First-principles data

| formula | symmetry | case | method | result |
|---|---|---|---|---|
| CsTlSnSe2 | C2/m | - | HSE | theoretical E_g^dir 1.50 eV; theoretical band-gap energy (incl. SOC) 1.12 eV; theoretical direct band gap with SOC 1.44 eV |
| Rb3La2NpSe6 | C2/m | 237Np Mössbauer spectrum | r2SCAN+rVV10 | δ(Np) relative to NpAl2 24 mm/s |
| AgGa(IO3)4 | P-1 | - | r2SCAN+rVV10 | per-atom electron population of the occupied I(5p) states 2.2; mean energy of the filled iodine 5p states measured from the valence band edge -5.67 eV; per-atom electron population of the occupied O(2p) states 4.9; mean energy of the filled oxygen 2p states measured from the valence band edge -3.01 eV |
| La3Rh2Ga3 | C2/m | - | r²SCAN | bare conduction-electron plasma energy E_p 2.87 eV; smallest eigenvalue of the unscreened plasma frequency tensor 2.47 eV; lowest plasmon excitation energy 12.42 eV; Q_LSP (−ε′/ε″) at 633 nm 0.18; solar energy absorption of an opaque layer 42 %; daylight transmission at 10 nm thickness 25 % |
| Y5Co2Au | I4/mcm | - | r²SCAN | ΔE_f -0.29 eV per atom |
| TlV2O4(IO3)3 | Ima2 | - | r2SCAN shifted to the HSE06 gap | photon energy at which the direct absorption coefficient reaches 1 μm⁻¹ 2.81 eV; theoretical energy difference ΔE (absorption onset minus band gap) 0.06 eV; photon energy at which the direct absorption coefficient reaches 10 μm⁻¹ 3.12 eV; linear absorption coefficient (direct transitions, 589 nm) 0.00 per μm; limiting efficiency of a 0.5-micrometre-thick solar cell based on the direct absorption spectrum 6.8 % |
| Sr2La4As3N2 | I4/mmm | - | r2SCAN+rVV10 | interband part of Im ε(ω) at a photon energy of 0.5 eV 2.8; interband part of Im ε(ω) at a photon energy of 0.75 eV 1.0; interband part of Im ε(ω) at a photon energy of 1 eV 0.37; interband part of Im ε(ω) at a photon energy of 1.25 eV 0.25; interband part of Im ε(ω) at a photon energy of 1.5 eV 2.4; interband part of Im ε(ω) at a photon energy of 2 eV 5.6 |
| Y2CuAl3 | P3m1 | - | r²SCAN | per-atom electron population of the occupied Y(4d) states 2.2; centroid of the occupied Y 4d PDOS (E_F = 0) -1.94 eV; per-atom electron population of the occupied Cu(3d) states 9.7; centroid of the occupied Cu 3d PDOS (E_F = 0) -2.95 eV; per-atom electron population of the occupied Al(3p) states 2.4; centroid of the occupied Al 3p PDOS (E_F = 0) -2.30 eV |
| ScRhIn | P-62m | - | r²SCAN | main component V_zz of the EFG tensor at Sc -1.69 ×10²¹ V/m²; (V_xx − V_yy)/V_zz at the Sc site 0.65; magnitude of the Sc quadrupole coupling constant 8.97 MHz; highest-frequency Sc NQR line 1.84 MHz; main component V_zz of the EFG tensor at In 10.1 ×10²¹ V/m²; (V_xx − V_yy)/V_zz at the In site 0.37 |
| Ca2ZnAl3 | Cm | - | r²SCAN | 46 component of the elastic stiffness tensor in Voigt notation 12.9 GPa |
| Ba2NpTaO6 | C2/m | - | r²SCAN | net magnetic moment μ 0.00 Bohr magnetons per atom |
| LiCu3ZrSe4 | P-43m | - | r²SCAN | mean atomic volume 21.8 A^3/atom |
| Sc6ZnGa5 | Cmmm | - | r²SCAN | ΔE_f -0.61 eV per atom |
| La3PdPt2Pb3 | P-62m | - | r²SCAN | ε′(633 nm) -1.6; optical dielectric constant (imaginary part, 633 nm) 21 |
| C14H30O22S2Zn | P-1 | - | r2SCAN+rVV10 shifted to the HSE06 gap | refractive index at 589 nm for light polarized at 12° to b 1.51; refractive index n at 22° from [100] (λ = 589 nm) 1.74; refractive index at 589 nm at 19° to the c axis 1.80 |
| Li2EuSiSe4 | I-42m | - | r2SCAN shifted to the HSE06 gap | n_∞ 2.19; high-frequency dielectric constant 4.80; 589 nm refractive index 2.28; long-wavelength Δn 0.021; birefringence Δn at 589 nm 0.024; photon energy at which the direct absorption coefficient reaches 1 μm⁻¹ 2.92 eV |
| Mo2Fe3Co | P63/mmc | - | r²SCAN | absorption cross section per unit volume of a small sphere in water from 400 to 700 nm 9.1 μm²/μm³; absorption cross section per unit volume of a small sphere in water from 700 to 1350 nm 3.3 μm²/μm³ |
| Ba2PdCuAl6 | R-3m | - | r²SCAN | absorption cross section per unit volume of a small sphere in water from 400 to 700 nm 14 μm²/μm³; absorption cross section per unit volume of a small sphere in water from 700 to 1350 nm 4.6 μm²/μm³ |
| Sr2Mg12Sn7 | P-3 | - | r²SCAN | theoretical E_g 0.00 eV |
| YRhAu2 | P4/mmm | - | r²SCAN | ε′(633 nm) -3.0; optical dielectric constant (imaginary part, 633 nm) 30 |
| Sr2Y2Bi2P | I4/mmm | - | r2SCAN+rVV10 | interband part of Im ε(ω) at a photon energy of 0.5 eV 11; interband part of Im ε(ω) at a photon energy of 0.75 eV 6.9; interband part of Im ε(ω) at a photon energy of 1 eV 5.4; interband part of Im ε(ω) at a photon energy of 1.25 eV 4.3; interband part of Im ε(ω) at a photon energy of 1.5 eV 6.0; interband part of Im ε(ω) at a photon energy of 2 eV 8.6 |
| Mg2Pd8As | P4/mmm | - | r²SCAN | main component V_zz of the EFG tensor at Mg -0.02 ×10²¹ V/m²; main component V_zz of the EFG tensor at As 1.54 ×10²¹ V/m²; (V_xx − V_yy)/V_zz at the As site 0.00; magnitude of the As quadrupole coupling constant 11.6 MHz; highest-frequency As NQR line 5.78 MHz |
| Pd3AuZn8 | C2/m | - | r²SCAN | Pd 4d projected DOS at the Fermi level (states/eV per Pd atom) 0.27; Au 5d projected DOS at the Fermi level (states/eV per Au atom) 0.095; Zn 3d projected DOS at the Fermi level (states/eV per Zn atom) 0.005 |
| BaMnV2O8 | P-3 | - | r2SCAN+U | per-atom electron population of the occupied Ba(5p) states 5.9; mean energy of the filled barium 5p states measured from the valence band edge -10.00 eV; per-atom electron population of the occupied Mn(3d) states 4.7; mean energy of the filled manganese 3d states measured from the valence band edge -3.75 eV; per-atom electron population of the occupied V(3d) states 2.9; mean energy of the filled vanadium 3d states measured from the valence band edge -2.82 eV |
| Hf2Zn2Al | Cmmm | - | r²SCAN | mean atomic volume 17.2 A^3/atom |
| Sr4Pd3Ag | Pmm2 | - | r²SCAN | shear modulus μ 19.3 GPa; Young's modulus (Y) 49.7 GPa; ν 0.29; crystal density 5.73 g/cc; hydrostatic bulk modulus 39.5 GPa; universal elastic anisotropy (A_U) 0.32 |
| Au3Ge | Pmmn | - | r²SCAN | minimum Au–Ge interatomic distance 2.61 Å |
| Y3Ag3HfTe8 | R-3m | - | r2SCAN+rVV10 | conduction-band density-of-states effective mass 0.91 m_e; effective conduction band density of states (300 K) 2.2e+19 cm⁻³; energy separation between the two lowest conduction bands 0.00 eV; effective hole mass 0.31 m_e; m*_DOS,h 0.67 m_e; valence-band effective DOS at 300 K 1.4e+19 cm⁻³ |
| Zn3Ga2(SeO3)6 | P21/c | - | r²SCAN | average Zn Bader charge 1.41 e; average Ga Bader charge 2.06 e; average Se Bader charge 2.11 e; average O Bader charge -1.17 e |
| Sc3Rh | Immm | - | r²SCAN | average volume of scandium atoms by Bader partitioning 16.0 Å^3; average volume of rhodium atoms by Bader partitioning 33.9 Å^3 |
| Ca3Sn13 | Amm2 | - | r²SCAN | mean atomic volume 27.5 A^3/atom |
| Y2Ni3GaGe4 | P-4m2 | - | r²SCAN | ε′(633 nm) 3.1; optical dielectric constant (imaginary part, 633 nm) 19 |